Computed values

Sr2MnB2O6 in C2/m by r2SCAN+U → total magnetic moment per atom 0.00 Bohr magnetons per atom
CuPdCa2Sb2 in P-6m2 by r²SCAN → atomic volume 24.3 A^3/atom
CrV3C in C2/m by r²SCAN → maximum sphere-projected spin moment 1.00 μB
Zn2AuIr in P4/mmm by r²SCAN → Ir 5d projected DOS at the Fermi level (states/eV per Ir atom) 0.42, Au 5d projected DOS at the Fermi level (states/eV per Au atom) 0.029, Zn 3d projected DOS at the Fermi level (states/eV per Zn atom) 0.008
Al5W in P6322 by r²SCAN → interband contribution to ε2 at 0.5 eV 15, interband contribution to ε2 at 0.75 eV 13, interband contribution to ε2 at 1 eV 19, interband contribution to ε2 at 1.25 eV 19, interband contribution to ε2 at 1.5 eV 26, interband contribution to ε2 at 2 eV 29
Ga6PdGe2 in P-62m by r²SCAN → hyperbolic window width 0.00 eV, interband ε2 averaged over 800–2500 nm 89
NbSiAs in P4/nmm by r²SCAN → ε′(633 nm) 19, ε″(633 nm) 17
Zn3Cu2Ba2 in C2/m by r²SCAN → bulk modulus B0 46 GPa